DFT results

Calculations on Pb₃Sn₂SeTe₄ (space group I4mm) (uniaxial [100] strain of +1.2%) with PBEsol (remark: without LO-TO splitting) yield a highest optical phonon frequency at Γ of 120 cm-1. With r2SCAN, we obtain for C15 NbCr2 (space group Fd-3m) (-2.4% uniaxial strain along [110]) (remark: without LO-TO splitting) a highest optical phonon frequency at Γ of 413 cm-1. Calculations on HgGeF6 (space group R-3) with HSE06 (remark: without LO-TO splitting) yield a highest optical phonon frequency at Γ of 644 cm-1. With r2SCAN, we obtain for NiCuPb₂ (space group P-3m1) (remark: without LO-TO splitting) a highest optical phonon frequency at Γ of 191 cm-1.